| Crystal | Space group | Theory | Result |
|---|---|---|---|
| ScTiCu4Ga2 | P4/mmm | r²SCAN | Re ε_r at 633 nm wavelength 1.7; imaginary part of the dielectric function at 633 nm 14 |
| Na2CaPuSe4 | P2/m, monoclinic | r2SCAN+rVV10 | formation energy from the elements -1.73 eV per atom |
| ZnIn2TiO6 | R3, rhombohedral | r²SCAN | linear pressure coefficient of E_g 15.0 meV/GPa; calculated band gap volume deformation potential -1.74 eV; modulus of hydrostatic compression 116 GPa |
| Cs2Y2UTe6 | C2/m, monoclinic | r2SCAN+rVV10 | electron m* (∥ a) 3.2 m₀; effective mass of electrons along the crystallographic b axis 3.9 m₀ |